Simulation summary

In transport along the (10-11)/[1-210] symmetric tilt grain boundary in hexagonal close-packed Ru
functional: DFT (PBEsol)
remark: the same calculation in r2SCAN missed its lab check
segregation energy from the energetically most favorable site in bulk ruthenium (negative if exothermic): -0.35 eV

Sn diffusion along the coincidence interface of Ru(0001) with Ti-terminated TiN(111), matched at 16:13 surface cells, rotated by 13.9°, TiN strained by 0.3% and 0.3%
functional: RPBE
remark: the same calculation in r2SCAN missed its lab check; an idealized interface
segregation energy from the energetically most favorable site in bulk ruthenium (negative if exothermic): -0.74 eV